a-Zr0.39Ti0.35Si0.26O2 by r²SCAN+rVV10 (remark: a learned potential made the glass) -> harmonic heat capacity (500 K) 0.700 J/(g K), harmonic heat capacity (600 K) 0.731 J/(g K)
a-As0.33Se0.67 by r²SCAN+rVV10 (remark: a learned potential made the glass) -> harmonic heat capacity (100 K) 0.227 J/(g K), harmonic heat capacity (150 K) 0.268 J/(g K), harmonic heat capacity (200 K) 0.289 J/(g K), harmonic heat capacity (250 K) 0.299 J/(g K), harmonic heat capacity (300 K) 0.306 J/(g K), harmonic heat capacity (400 K) 0.312 J/(g K)
a-Al0.52B0.35P0.13O1.63 by r²SCAN+rVV10 (remark: a learned potential made the glass) -> harmonic heat capacity (100 K) 0.268 J/(g K), harmonic heat capacity (150 K) 0.431 J/(g K), harmonic heat capacity (200 K) 0.575 J/(g K), harmonic heat capacity (250 K) 0.697 J/(g K), harmonic heat capacity (300 K) 0.799 J/(g K), harmonic heat capacity (400 K) 0.953 J/(g K)
a-Si0.52B0.34Mg0.14O1.69 by r²SCAN+rVV10 (remark: a learned potential made the glass) -> harmonic heat capacity (500 K) 1.05 J/(g K), harmonic heat capacity (600 K) 1.13 J/(g K)
a-Si0.74B0.14Al0.12O1.87 by r²SCAN+rVV10 (remark: a learned potential made the glass) -> harmonic heat capacity (100 K) 0.265 J/(g K), harmonic heat capacity (150 K) 0.419 J/(g K), harmonic heat capacity (200 K) 0.549 J/(g K), harmonic heat capacity (250 K) 0.660 J/(g K), harmonic heat capacity (300 K) 0.754 J/(g K), harmonic heat capacity (400 K) 0.899 J/(g K)
a-Sn0.67Si0.25W0.08O2.08 by r²SCAN+rVV10 (remark: a learned potential made the glass) -> harmonic heat capacity (500 K) 0.491 J/(g K), harmonic heat capacity (600 K) 0.512 J/(g K)
a-Zr0.58La0.42O1.79 by r²SCAN+rVV10 (remark: a learned potential made the glass) -> harmonic heat capacity (100 K) 0.175 J/(g K), harmonic heat capacity (150 K) 0.261 J/(g K), harmonic heat capacity (200 K) 0.323 J/(g K), harmonic heat capacity (250 K) 0.367 J/(g K), harmonic heat capacity (300 K) 0.397 J/(g K), harmonic heat capacity (400 K) 0.434 J/(g K)
amorphous Zr53Si47 oxide by r²SCAN+rVV10 (remark: a learned potential made the glass) -> harmonic heat capacity (100 K) 0.208 J/(g K), harmonic heat capacity (150 K) 0.322 J/(g K), harmonic heat capacity (200 K) 0.413 J/(g K), harmonic heat capacity (250 K) 0.486 J/(g K), harmonic heat capacity (300 K) 0.542 J/(g K), harmonic heat capacity (400 K) 0.622 J/(g K)
a-In0.9Zn0.1Ox by r²SCAN+rVV10 (remark: a learned potential made the glass) -> harmonic heat capacity (100 K) 0.171 J/(g K), harmonic heat capacity (150 K) 0.245 J/(g K), harmonic heat capacity (200 K) 0.301 J/(g K), harmonic heat capacity (250 K) 0.340 J/(g K), harmonic heat capacity (300 K) 0.368 J/(g K), harmonic heat capacity (400 K) 0.402 J/(g K)
amorphous hafnium lutetium oxynitride (Lu/(Hf+Lu) = 0.32, N/(N+O) = 0.5) by r²SCAN+rVV10 (remark: a learned potential made the glass) -> harmonic heat capacity (100 K) 0.111 J/(g K), harmonic heat capacity (150 K) 0.156 J/(g K), harmonic heat capacity (200 K) 0.192 J/(g K), harmonic heat capacity (250 K) 0.219 J/(g K), harmonic heat capacity (300 K) 0.239 J/(g K), harmonic heat capacity (400 K) 0.264 J/(g K)
amorphous Al49Si28Hf23 oxynitride with 43% N by r²SCAN+rVV10 (remark: a learned potential made the glass) -> harmonic heat capacity (100 K) 0.152 J/(g K), harmonic heat capacity (150 K) 0.251 J/(g K), harmonic heat capacity (200 K) 0.338 J/(g K), harmonic heat capacity (250 K) 0.411 J/(g K), harmonic heat capacity (300 K) 0.469 J/(g K), harmonic heat capacity (400 K) 0.551 J/(g K)
a-Sb0.34Te0.66 by r²SCAN+rVV10 (remark: a learned potential made the glass) -> harmonic heat capacity (100 K) 0.170 J/(g K), harmonic heat capacity (150 K) 0.185 J/(g K), harmonic heat capacity (200 K) 0.190 J/(g K), harmonic heat capacity (250 K) 0.193 J/(g K), harmonic heat capacity (300 K) 0.195 J/(g K), harmonic heat capacity (400 K) 0.196 J/(g K)
amorphous Al87Si13 oxide by r²SCAN+rVV10 (remark: a learned potential made the glass) -> harmonic heat capacity (500 K) 1.01 J/(g K), harmonic heat capacity (600 K) 1.07 J/(g K)
amorphous In49Sn39Si12 oxide by r²SCAN+rVV10 (remark: a learned potential made the glass) -> harmonic heat capacity (500 K) 0.454 J/(g K), harmonic heat capacity (600 K) 0.470 J/(g K)
a-Ta0.84Si0.16O2.42 by r²SCAN+rVV10 (remark: a learned potential made the glass) -> harmonic heat capacity (500 K) 0.378 J/(g K), harmonic heat capacity (600 K) 0.393 J/(g K)
a-Al0.68Ti0.2Si0.12O1.66 by r²SCAN+rVV10 (remark: a learned potential made the glass) -> harmonic heat capacity (100 K) 0.224 J/(g K), harmonic heat capacity (150 K) 0.390 J/(g K), harmonic heat capacity (200 K) 0.535 J/(g K), harmonic heat capacity (250 K) 0.653 J/(g K), harmonic heat capacity (300 K) 0.747 J/(g K), harmonic heat capacity (400 K) 0.876 J/(g K)